Computed values

* Sc2CoGa, (110)-cut slab, roughly 9 Å in thickness, outermost Ga sites occupied by Al: DFT (r2SCAN) work function 3.7 eV
* (001)-oriented Sc3SeS2 surface [Immm], t_film = 22.2 Å: hybrid DFT (HSE06) work function 3.0 eV
* (001)-oriented Ta2W surface [I4/mmm], t_film = 19.5 Å: WC work function 4.1 eV
* (10-11)-oriented MoNi2 surface [P6/mmm], t_film = 10.2 Å: BLYP work function 4.5 eV
* (11-20)-oriented RhNiCu2 surface [R-3m], t_film = 3.9 Å: DFT (PBEsol) work function 4.5 eV
* (100)-oriented TiPtAuCu surface [I-4m2], t_film = 11.7 Å: hybrid DFT (HSE06) work function 4.8 eV
* (10-10)-oriented ScRhAs surface [P-62m], t_film = 22.7 Å: DFT (PBEsol) work function 3.5 eV
* La2Cu2GeSn [P-6m2], (11-20) surface, 8.8 Å film: DFT (PBEsol) work function 3.6 eV
* (100)-oriented AgCuSn surface [I4/mmm], t_film = 8.2 Å: BEEF-vdW work function 4.5 eV
* (010)-oriented V2TiO5 surface [Cmcm], t_film = 9.6 Å: DFT (PBEsol) work function 4.4 eV
* ZrAu2Ga [Fm-3m], (110) surface, 4.6 Å film: GAM work function 4.3 eV
* Pd8Te, (110)-cut slab, roughly 12 Å in thickness, outermost Pd sites occupied by Pt: DFT (PBEsol) work function 5.7 eV
* Hf2Ni4ZnGa, (10-10)-cut slab, around 10 Å in thickness: DFT (PBEsol) work function 3.9 eV
* (010)-oriented Sc5Bi surface [Cmmm], t_film = 7.0 Å: r2SCAN+SOC work function 3.7 eV
* (100)-oriented In5Al surface [Cmmm], t_film = 10.1 Å: HSEsol (remark: doubtful) work function 3.9 eV
* SrCaPdGa [Amm2], (110) surface, 10.7 Å film: DFT (LDA) work function 3.3 eV
* Rh4Ni3Ge [I4/mmm], (100) surface, 5.7 Å film: vdW-DF-C09 work function 5.0 eV
* NbPt6Ni2 [C2/m], (100) surface, 11.0 Å film: DFT (PBEsol) work function 5.2 eV
* (0001)-oriented PtAg surface [R-3m], t_film = 9.4 Å: DFT (r2SCAN) (remark: doubtful) work function 4.8 eV
* (110)-oriented CoNi5 surface [P4/mmm], t_film = 6.9 Å: hybrid DFT (HSE06) (remark: doubtful: the run may have ended in a false, metastable or unconverged electronic or spin state) work function 4.4 eV
* (100)-oriented La6ZnIn surface [I4/mmm], t_film = 7.9 Å: DFT (PBEsol) work function 3.0 eV
* (010)-oriented TiCoSn surface [Pnma], t_film = 8.1 Å: DFT (r2SCAN) work function 4.2 eV
* TiNbMnRu, (110)-cut slab, around 9 Å in thickness: DFT (r2SCAN) work function 4.6 eV
* (010)-oriented Ta3W2Mo surface [Cmmm], t_film = 13.6 Å: hybrid DFT (HSE06) work function 4.8 eV
* BaZn2Sb2, (100)-cut slab, approximately 13 Å thick, indexed in the ordered unit cell, with Cu on the outermost Zn sites: DFT (PBEsol) work function 3.8 eV
* Mg2Zr2Zn, (001)-cut slab, approximately 10 Å thick, indexed in the ordered unit cell, with Cd on the outermost Mg sites: DFT (r2SCAN) work function 3.5 eV
* NiB [I41/amd], (110) surface, 4.1 Å film: hybrid DFT (HSE06) work function 5.4 eV
* (110)-oriented Ta2VFe surface [Fm-3m], t_film = 4.3 Å: DFT (PBEsol) work function 4.6 eV
* Y4ZnC2Bi [P-6m2], (11-20) surface, 5.4 Å film: hybrid DFT (HSE06) work function 3.1 eV
* SrMgAuAg [R3m], (11-20) surface, 11.7 Å film: hybrid DFT (HSE06) work function 3.4 eV
* Pt5In, (010)-cut slab, roughly 12 Å in thickness, outermost Pt sites occupied by Ni: hybrid DFT (HSE06) (remark: doubtful) work function 3.6 eV
* Zr2PtSi2Ge, (100) film, about 8 Å thick (on the ordered crystal's own axes), with Sn for the outermost Ge: DFT (r2SCAN) work function 4.2 eV